formula  symmetry  system  method  remark  result
Al₄CS₄  Cmc2₁  -  MACE-MPA-0 (machine-learned potential)  -  highest Γ-point phonon frequency of the simulation cell 702.3 cm⁻¹
SnInAgTe₄  I4̄  Pb_{Sn} center, substituted fraction x = 1/5  SCAN  -  calculated largest E_g near the Fermi energy 0.480 eV; calculated energy gap between occupied and unoccupied states 0.480 eV
C15 Co₂Nb  -  Rh_{Co} center, substituted fraction x = 1/16  r²SCAN  -  density of states within about 0.4 eV of the Fermi energy 1.423 states/eV per atom
Sn₄Co (110)  I4₁/acd  6.5 Å slab  HSE  -  calculated band gap 0.00 eV
CaAl2S2Se2  Cccm  neutral Ca vacancy, 56-atom cell  r²SCAN  -  average nearest-neighbor outward relaxation at the defect site 0.075 angstrom; displacement d_max of the most displaced host atom 0.135 angstrom
Fe₃Mn (110)  P4/mmm  5.9 Å slab  GGA-PBEsol  doubtful  net magnetization 1.40 μB per atom
Co₅Hf₄Y (101)  P4/mmm  9.2 Å slab  GGA-PBEsol  -  surface energy γ 2.34 J/m^2
In5GaP6  C2  (100) surface, 6.2 Å film  DFT-LDA  doubtful: it includes the strain energy of another functional's geometry  surface energy γ 0.87 J/m^2